Relaxed structures from a DFT study of Hf at the Σ11 (332)[1-10] symmetric tilt grain boundary in bcc Mo

They can include metastable forms and reference structures, such as a clean host or a free molecule. Learned potentials proposed many of the starting structures, and made any amorphous part.

A periodic cell (HfMo151), relaxed in r2SCAN with the first 24 atoms held:
152
Lattice="8.9117 5.225 0 -8.9117 5.225 0 0 0 25.9668" pbc="T T T"
Mo 0 1.098 0.653
Mo -4.456 6.323 0.653
Mo 0 6.323 0.653
Mo 4.456 6.323 0.653
Mo -6.684 4.911 0.96
Mo -2.228 4.911 0.96
Mo 2.228 4.911 0.96
Mo 6.684 4.911 0.96
Mo -4.456 3.46 1.868
Mo 0 3.46 1.868
Mo 4.456 3.46 1.868
Mo 0 8.685 1.868
Mo 0 0.848 24.099
Mo -4.456 6.073 24.099
Mo 0 6.073 24.099
Mo 4.456 6.073 24.099
Mo -2.228 2.299 25.007
Mo 2.228 2.299 25.007
Mo -2.228 7.524 25.007
Mo 2.228 7.524 25.007
Mo -4.456 3.711 25.314
Mo 0 3.711 25.314
Mo 4.456 3.711 25.314
Mo 0 8.936 25.314
Mo 2.227 2.033 2.445
Mo -2.228 7.257 2.445
Mo -2.228 2.033 2.45
Mo 2.228 7.258 2.45
Mo 0.001 0.591 3.145
Mo -4.456 5.815 3.145
Mo 0 5.816 3.146
Mo 4.456 5.816 3.143
Mo -6.684 4.409 3.776
Mo -2.227 4.409 3.777
Mo 2.228 4.409 3.779
Mo 6.684 4.409 3.779
Mo -4.455 2.977 4.488
Mo 0 2.977 4.486
Mo 4.457 2.978 4.48
Mo -0.001 8.202 4.486
Mo -2.227 1.557 5.132
Mo 2.233 1.559 5.137
Mo -2.228 6.783 5.136
Mo 2.231 6.782 5.133
Mo 0.001 0.128 5.811
Mo -4.455 5.353 5.809
Mo 0.003 5.353 5.811
Mo 4.457 5.35 5.812
Mo -6.683 3.93 6.479
Mo -2.223 3.93 6.48
Mo 2.233 3.928 6.48
Mo 6.685 3.928 6.481
Mo 0.004 2.504 7.153
Mo -4.451 7.729 7.164
Mo 0.004 7.729 7.152
Mo 4.461 7.73 7.157
Mo -6.685 6.299 7.825
Mo -2.22 6.298 7.824
Mo 2.236 6.308 7.828
Mo 6.683 6.307 7.827
Mo -4.45 4.878 8.469
Mo 0.008 4.878 8.478
Mo 4.462 4.881 8.481
Mo 0.004 10.103 8.478
Mo -2.211 3.45 9.181
Mo 2.23 3.459 9.179
Mo -2.218 8.684 9.179
Mo 2.222 8.675 9.18
Mo -0.003 2.033 9.819
Mo -4.45 7.273 9.782
Mo 0.013 7.258 9.819
Mo 4.462 7.275 9.83
Mo -6.679 5.824 10.507
Mo -2.219 5.825 10.507
Mo 2.232 5.838 10.514
Mo 6.694 5.838 10.513
Mo -4.45 4.355 11.075
Mo 0.01 4.397 11.111
Mo 4.464 4.406 11.129
Mo 0.004 9.621 11.111
Mo 2.16 3.024 11.943
Mo -2.152 8.249 11.942
Mo -2.218 2.943 12.019
Mo 2.226 8.166 12.017
Mo 0.005 1.53 12.334
Mo 4.462 6.746 12.33
Mo 0.004 6.755 12.333
Hf -4.45 6.727 12.391
Mo -4.456 4.098 13.643
Mo -0.004 4.118 13.639
Mo 0.002 9.344 13.639
Mo 4.452 4.13 13.656
Mo 2.238 5.525 13.932
Mo 6.676 5.525 13.934
Mo -6.723 5.502 13.973
Mo -2.186 5.503 13.974
Mo -0.011 1.745 14.866
Mo 0.008 6.971 14.866
Mo 4.454 6.987 14.86
Mo -4.458 6.968 14.979
Mo 2.22 3.175 15.435
Mo -2.222 8.401 15.435
Mo -2.224 3.171 15.457
Mo 2.223 8.396 15.455
Mo 0.008 4.621 16.142
Mo 4.456 4.635 16.147
Mo -0.008 9.846 16.143
Mo -4.456 4.612 16.154
Mo -6.703 6.026 16.79
Mo -2.214 6.026 16.79
Mo 2.229 6.034 16.777
Mo 6.679 6.034 16.778
Mo 0.001 2.241 17.487
Mo -4.455 7.467 17.489
Mo -0.001 7.465 17.487
Mo 4.456 7.465 17.488
Mo -2.227 3.664 18.138
Mo 2.226 3.663 18.135
Mo -2.229 8.887 18.135
Mo 2.224 8.889 18.138
Mo -4.457 5.093 18.816
Mo 0.002 5.095 18.814
Mo 4.455 5.091 18.81
Mo -0.003 10.319 18.814
Mo -6.683 6.523 19.485
Mo -2.23 6.523 19.485
Mo 2.227 6.52 19.485
Mo 6.683 6.52 19.484
Mo -4.456 2.722 20.156
Mo -0.001 2.724 20.157
Mo 4.454 2.724 20.169
Mo -0.001 7.949 20.156
Mo -6.685 4.153 20.833
Mo -2.228 4.153 20.834
Mo 2.228 4.155 20.833
Mo 6.684 4.155 20.833
Mo -0.002 0.354 21.48
Mo -4.457 5.576 21.481
Mo -0.002 5.579 21.48
Mo 4.454 5.58 21.483
Mo -2.227 1.785 22.188
Mo 2.227 1.784 22.191
Mo -2.225 7.01 22.19
Mo 2.228 7.01 22.188
Mo -4.457 3.195 22.823
Mo -0.001 3.196 22.822
Mo 4.455 3.196 22.82
Mo -0.001 8.421 22.822
Mo -6.684 4.641 23.516
Mo -2.228 4.641 23.517
Mo 2.227 4.642 23.518
Mo 6.683 4.642 23.518

A slab (HfMo151), relaxed in r2SCAN with the first 24 atoms held:
152
Lattice="8.9117 5.225 0 -8.9117 5.225 0 0 0 37.54" pbc="T T F"
Mo -0.002 0.821 16.909
Mo -4.458 6.046 16.909
Mo -0.002 6.046 16.909
Mo 4.454 6.046 16.909
Mo -2.23 2.281 17.808
Mo 2.226 2.281 17.808
Mo -2.23 7.506 17.808
Mo 2.226 7.506 17.808
Mo -4.458 3.699 18.123
Mo -0.002 3.699 18.123
Mo 4.454 3.699 18.123
Mo -0.002 8.924 18.123
Mo -0.002 1.111 19.419
Mo -4.458 6.336 19.419
Mo -0.002 6.336 19.419
Mo 4.454 6.336 19.419
Mo -6.686 4.928 19.713
Mo -2.23 4.928 19.713
Mo 2.226 4.928 19.713
Mo 6.682 4.928 19.713
Mo -4.458 3.476 20.641
Mo -0.002 3.476 20.641
Mo 4.454 3.476 20.641
Mo -0.002 8.701 20.641
Mo -4.458 4.2 6.487
Mo -0.003 4.2 6.487
Mo 4.453 4.2 6.487
Mo -0.002 9.425 6.487
Mo -6.687 5.542 7.046
Mo -2.231 5.542 7.046
Mo 2.225 5.542 7.046
Mo 6.681 5.542 7.046
Mo -0.002 1.808 7.62
Mo -4.458 7.033 7.62
Mo -0.002 7.033 7.62
Mo 4.454 7.033 7.62
Mo -2.228 3.156 8.18
Mo 2.228 3.156 8.18
Mo -2.228 8.381 8.18
Mo 2.228 8.381 8.18
Mo -4.457 4.623 8.91
Mo -0.001 4.623 8.91
Mo 4.455 4.623 8.91
Mo -0.001 9.848 8.91
Mo -6.685 6.011 9.569
Mo -2.23 6.011 9.569
Mo 2.226 6.011 9.569
Mo 6.682 6.011 9.569
Mo -0.001 2.245 10.252
Mo -4.456 7.47 10.252
Mo -0.001 7.47 10.252
Mo 4.455 7.47 10.252
Mo -2.231 3.655 10.927
Mo 2.225 3.655 10.927
Mo -2.231 8.88 10.927
Mo 2.225 8.88 10.927
Mo -4.457 5.085 11.63
Mo -0.001 5.085 11.63
Mo 4.455 5.085 11.63
Mo -0.001 10.31 11.63
Mo -6.686 6.516 12.287
Mo -2.231 6.516 12.287
Mo 2.225 6.516 12.287
Mo 6.681 6.516 12.287
Mo -4.459 2.721 12.956
Mo -0.003 2.72 12.956
Mo 4.453 2.72 12.956
Mo -0.003 7.945 12.956
Mo -6.686 4.139 13.64
Mo -2.23 4.139 13.64
Mo 2.226 4.139 13.64
Mo 6.682 4.139 13.64
Mo -0.003 0.336 14.276
Mo -4.459 5.561 14.276
Mo -0.003 5.561 14.276
Mo 4.453 5.561 14.276
Mo -2.23 1.766 14.979
Mo 2.225 1.766 14.979
Mo -2.23 6.991 14.979
Mo 2.225 6.991 14.979
Mo -4.459 3.174 15.62
Mo -0.003 3.174 15.62
Mo 4.453 3.174 15.62
Mo -0.003 8.399 15.62
Mo -6.687 4.621 16.31
Mo -2.231 4.621 16.31
Mo 2.225 4.622 16.31
Mo 6.681 4.621 16.31
Mo -2.231 2.043 21.228
Mo 2.223 2.043 21.222
Mo -2.229 7.268 21.221
Mo 2.225 7.268 21.228
Mo -0.001 0.597 21.923
Mo -4.46 5.82 21.921
Mo -0.006 5.822 21.923
Mo 4.452 5.822 21.917
Mo -6.687 4.412 22.561
Mo -2.231 4.413 22.561
Mo 2.226 4.412 22.561
Mo 6.681 4.412 22.562
Mo -4.459 2.979 23.267
Mo -0.003 2.98 23.263
Mo 4.453 2.982 23.257
Mo -0.005 8.206 23.263
Mo -2.232 1.558 23.897
Mo 2.233 1.562 23.908
Mo -2.237 6.786 23.907
Mo 2.227 6.783 23.898
Mo -0.003 0.139 24.582
Mo -4.459 5.366 24.588
Mo -0.002 5.364 24.583
Mo 4.452 5.357 24.592
Mo -6.689 3.934 25.25
Mo -2.227 3.935 25.251
Mo 2.226 3.93 25.253
Mo 6.679 3.93 25.255
Mo -0.001 2.5 25.907
Mo -4.457 7.727 25.942
Mo -0.003 7.726 25.906
Mo 4.455 7.733 25.914
Mo -6.692 6.293 26.613
Mo -2.225 6.293 26.612
Mo 2.229 6.301 26.613
Mo 6.678 6.301 26.61
Mo -4.458 4.888 27.271
Mo 0.003 4.881 27.288
Mo 4.454 4.885 27.283
Mo -0.003 10.106 27.289
Mo -2.216 3.426 27.969
Mo 2.225 3.431 27.967
Mo -2.227 8.657 27.967
Mo 2.213 8.65 27.967
Mo -0.004 2.023 28.624
Mo 0.001 7.247 28.624
Mo -4.456 7.264 28.605
Mo 4.455 7.265 28.632
Mo -6.646 5.822 29.372
Mo -2.267 5.822 29.369
Mo 2.238 5.82 29.356
Mo 6.672 5.82 29.353
Mo -4.46 4.398 29.885
Mo 0.016 4.441 29.913
Mo 4.455 4.403 29.933
Mo -0.02 9.666 29.913
Mo -2.209 2.965 30.503
Mo 2.178 2.996 30.497
Mo -2.183 8.226 30.497
Mo 2.203 8.19 30.502
Mo -0.013 1.595 31.047
Mo 0.001 6.822 31.046
Mo 4.455 6.844 31.049
Hf -4.457 6.772 31.305

A slab (HfMo151), relaxed in r2SCAN with the first 24 atoms held:
152
Lattice="8.9117 5.225 0 -8.9117 5.225 0 0 0 37.54" pbc="T T F"
Mo -0.002 0.821 16.909
Mo -4.458 6.046 16.909
Mo -0.002 6.046 16.909
Mo 4.454 6.046 16.909
Mo -2.23 2.281 17.808
Mo 2.226 2.281 17.808
Mo -2.23 7.506 17.808
Mo 2.226 7.506 17.808
Mo -4.458 3.699 18.123
Mo -0.002 3.699 18.123
Mo 4.454 3.699 18.123
Mo -0.002 8.924 18.123
Mo -0.002 1.111 19.419
Mo -4.458 6.336 19.419
Mo -0.002 6.336 19.419
Mo 4.454 6.336 19.419
Mo -6.686 4.928 19.713
Mo -2.23 4.928 19.713
Mo 2.226 4.928 19.713
Mo 6.682 4.928 19.713
Mo -4.458 3.476 20.641
Mo -0.002 3.476 20.641
Mo 4.454 3.476 20.641
Mo -0.002 8.701 20.641
Mo -4.458 4.2 6.487
Mo -0.002 4.2 6.487
Mo 4.454 4.2 6.487
Mo -0.002 9.425 6.487
Mo -6.687 5.541 7.046
Mo -2.231 5.541 7.046
Mo 2.225 5.541 7.046
Mo 6.681 5.541 7.046
Mo -0.002 1.808 7.62
Mo -4.458 7.032 7.62
Mo -0.002 7.032 7.62
Mo 4.454 7.032 7.62
Mo -2.228 3.155 8.18
Mo 2.228 3.155 8.18
Mo -2.228 8.38 8.18
Mo 2.228 8.38 8.18
Mo -4.457 4.622 8.91
Mo -0.001 4.622 8.91
Mo 4.455 4.622 8.91
Mo -0.001 9.847 8.91
Mo -6.685 6.011 9.569
Mo -2.229 6.011 9.569
Mo 2.227 6.011 9.569
Mo 6.682 6.011 9.569
Mo 0 2.244 10.252
Mo -4.456 7.469 10.252
Mo 0 7.469 10.252
Mo 4.456 7.469 10.252
Mo -2.231 3.654 10.927
Mo 2.225 3.654 10.927
Mo -2.231 8.879 10.927
Mo 2.225 8.879 10.927
Mo -4.457 5.084 11.63
Mo -0.001 5.084 11.63
Mo 4.455 5.084 11.63
Mo -0.001 10.309 11.63
Mo -6.686 6.516 12.287
Mo -2.23 6.516 12.287
Mo 2.225 6.516 12.287
Mo 6.681 6.516 12.287
Mo -4.459 2.72 12.956
Mo -0.003 2.72 12.956
Mo 4.453 2.72 12.956
Mo -0.003 7.945 12.956
Mo -6.686 4.139 13.64
Mo -2.23 4.139 13.64
Mo 2.226 4.139 13.64
Mo 6.682 4.139 13.64
Mo -0.003 0.335 14.276
Mo -4.459 5.56 14.276
Mo -0.003 5.56 14.276
Mo 4.453 5.56 14.276
Mo -2.23 1.766 14.979
Mo 2.226 1.766 14.979
Mo -2.23 6.99 14.979
Mo 2.226 6.991 14.979
Mo -4.459 3.173 15.62
Mo -0.003 3.174 15.62
Mo 4.453 3.173 15.619
Mo -0.003 8.398 15.619
Mo -6.687 4.621 16.311
Mo -2.231 4.622 16.31
Mo 2.225 4.621 16.311
Mo 6.681 4.621 16.311
Mo -2.231 2.047 21.223
Mo 2.224 2.046 21.229
Mo -2.231 7.27 21.229
Mo 2.225 7.271 21.23
Mo -0.004 0.599 21.921
Mo -4.459 5.823 21.921
Mo -0.004 5.823 21.921
Mo 4.453 5.823 21.92
Mo -6.686 4.416 22.559
Mo -2.23 4.415 22.561
Mo 2.224 4.416 22.56
Mo 6.682 4.416 22.555
Mo -4.458 2.985 23.264
Mo -0.006 2.985 23.264
Mo 4.454 2.987 23.27
Mo -0.006 8.212 23.27
Mo -2.231 1.56 23.901
Mo 2.226 1.565 23.899
Mo -2.231 6.79 23.904
Mo 2.225 6.79 23.899
Mo -0.003 0.139 24.584
Mo -4.458 5.371 24.584
Mo -0.004 5.371 24.585
Mo 4.453 5.364 24.584
Mo -6.687 3.938 25.25
Mo -2.231 3.944 25.257
Mo 2.224 3.938 25.251
Mo 6.68 3.933 25.269
Mo -0.005 2.511 25.911
Mo -4.46 7.729 25.917
Mo 0.001 7.729 25.916
Mo 4.458 7.736 25.912
Mo -6.687 6.301 26.614
Mo -2.232 6.311 26.619
Mo 2.224 6.3 26.613
Mo 6.681 6.308 26.606
Mo -4.46 4.892 27.284
Mo 0.001 4.893 27.284
Mo 4.455 4.889 27.277
Mo -0.002 10.113 27.277
Mo 2.223 3.425 27.963
Mo -2.23 3.453 27.971
Mo 2.229 8.65 27.962
Mo -2.23 8.67 27.958
Mo -0.013 2.044 28.627
Mo 4.465 7.269 28.626
Mo -4.432 7.274 28.664
Mo -0.027 7.273 28.663
Mo -6.708 5.803 29.336
Mo 2.251 5.803 29.336
Mo 6.683 5.803 29.328
Mo -2.229 5.793 29.368
Mo -4.468 4.441 29.91
Mo 0.006 4.443 29.911
Mo 4.423 4.456 29.906
Mo 0.028 9.683 29.907
Mo -2.233 2.961 30.509
Mo 2.197 2.964 30.498
Mo 2.251 8.189 30.497
Hf -2.232 8.266 30.76
Mo -0.028 1.617 31.055
Mo -4.631 6.756 31.067
Mo 0.166 6.756 31.066
Mo 4.477 6.841 31.055

A slab (HfMo151), relaxed in r2SCAN with the first 24 atoms held:
152
Lattice="8.9117 5.225 0 -8.9117 5.225 0 0 0 37.54" pbc="T T F"
Mo -0.002 0.821 16.909
Mo -4.458 6.046 16.909
Mo -0.002 6.046 16.909
Mo 4.454 6.046 16.909
Mo -2.23 2.281 17.808
Mo 2.226 2.281 17.808
Mo -2.23 7.506 17.808
Mo 2.226 7.506 17.808
Mo -4.458 3.699 18.123
Mo -0.002 3.699 18.123
Mo 4.454 3.699 18.123
Mo -0.002 8.924 18.123
Mo -0.002 1.111 19.419
Mo -4.458 6.336 19.419
Mo -0.002 6.336 19.419
Mo 4.454 6.336 19.419
Mo -6.686 4.928 19.713
Mo -2.23 4.928 19.713
Mo 2.226 4.928 19.713
Mo 6.682 4.928 19.713
Mo -4.458 3.476 20.641
Mo -0.002 3.476 20.641
Mo 4.454 3.476 20.641
Mo -0.002 8.701 20.641
Mo -4.458 4.199 6.487
Mo -0.002 4.199 6.487
Mo 4.454 4.199 6.487
Mo -0.002 9.424 6.487
Mo -6.687 5.54 7.046
Mo -2.231 5.54 7.046
Mo 2.225 5.54 7.046
Mo 6.681 5.54 7.046
Mo -0.002 1.807 7.62
Mo -4.458 7.032 7.62
Mo -0.002 7.032 7.62
Mo 4.454 7.032 7.62
Mo -2.228 3.154 8.18
Mo 2.228 3.154 8.18
Mo -2.228 8.379 8.18
Mo 2.228 8.379 8.18
Mo -4.457 4.621 8.91
Mo -0.001 4.621 8.91
Mo 4.455 4.621 8.91
Mo -0.001 9.846 8.91
Mo -6.685 6.01 9.569
Mo -2.229 6.01 9.569
Mo 2.227 6.01 9.569
Mo 6.683 6.01 9.569
Mo 0 2.244 10.252
Mo -4.456 7.468 10.252
Mo 0 7.469 10.252
Mo 4.456 7.469 10.252
Mo -2.231 3.654 10.927
Mo 2.225 3.654 10.927
Mo -2.231 8.879 10.927
Mo 2.225 8.879 10.927
Mo -4.457 5.084 11.63
Mo -0.001 5.084 11.63
Mo 4.455 5.084 11.63
Mo -0.001 10.309 11.63
Mo -6.686 6.516 12.287
Mo -2.23 6.516 12.287
Mo 2.225 6.516 12.287
Mo 6.681 6.515 12.287
Mo -4.459 2.72 12.956
Mo -0.003 2.72 12.956
Mo 4.453 2.72 12.956
Mo -0.003 7.944 12.956
Mo -6.686 4.139 13.64
Mo -2.23 4.139 13.64
Mo 2.226 4.139 13.64
Mo 6.682 4.139 13.64
Mo -0.003 0.335 14.276
Mo -4.459 5.56 14.276
Mo -0.003 5.56 14.276
Mo 4.453 5.56 14.276
Mo -2.23 1.766 14.979
Mo 2.225 1.766 14.979
Mo -2.23 6.99 14.979
Mo 2.225 6.991 14.979
Mo -4.459 3.173 15.62
Mo -0.003 3.174 15.62
Mo 4.453 3.174 15.62
Mo -0.003 8.398 15.62
Mo -6.686 4.621 16.31
Mo -2.231 4.621 16.31
Mo 2.225 4.621 16.31
Mo 6.681 4.621 16.31
Mo -2.231 2.046 21.228
Mo 2.225 2.046 21.226
Mo -2.231 7.271 21.227
Mo 2.226 7.27 21.228
Mo -0.003 0.598 21.92
Mo -4.459 5.823 21.921
Mo -0.003 5.822 21.92
Mo 4.453 5.822 21.919
Mo -6.686 4.415 22.56
Mo -2.231 4.415 22.56
Mo 2.228 4.416 22.562
Mo 6.679 4.416 22.563
Mo -4.459 2.982 23.267
Mo -0.002 2.983 23.264
Mo 4.452 2.985 23.269
Mo -0.004 8.208 23.264
Mo -2.232 1.56 23.901
Mo 2.226 1.564 23.898
Mo -2.229 6.789 23.898
Mo 2.228 6.784 23.902
Mo -0.004 0.141 24.583
Mo -4.459 5.367 24.584
Mo -0.002 5.366 24.584
Mo 4.454 5.364 24.599
Mo -6.685 3.94 25.25
Mo -2.231 3.94 25.249
Mo 2.225 3.936 25.256
Mo 6.681 3.936 25.255
Mo -0.002 2.503 25.913
Mo -4.456 7.731 25.914
Mo 0 7.729 25.912
Mo 4.454 7.729 25.916
Mo -6.689 6.309 26.609
Mo -2.228 6.309 26.609
Mo 2.231 6.305 26.608
Mo 6.677 6.305 26.609
Mo -4.456 4.894 27.283
Mo 0 4.882 27.279
Mo 4.455 4.884 27.288
Mo -0.002 10.106 27.279
Mo -2.228 3.442 27.96
Mo 2.239 3.442 27.983
Mo -2.241 8.666 27.983
Mo 2.226 8.668 27.96
Mo -0.014 2.029 28.615
Mo -4.457 7.251 28.636
Mo 0.013 7.254 28.615
Mo 4.455 7.263 28.656
Mo -6.7 5.8 29.336
Mo -2.213 5.8 29.337
Mo 2.195 5.84 29.335
Mo 6.716 5.84 29.337
Mo -0.007 4.445 29.917
Mo -4.458 4.476 29.911
Mo 0.003 9.668 29.918
Hf 4.454 4.426 30.121
Mo 2.143 2.886 30.517
Mo -2.213 2.988 30.489
Mo -2.146 8.11 30.516
Mo 2.209 8.213 30.488
Mo 0.013 1.602 31.07
Mo -4.46 6.77 31.072
Mo -0.015 6.824 31.071
Mo 4.452 7.07 31.109
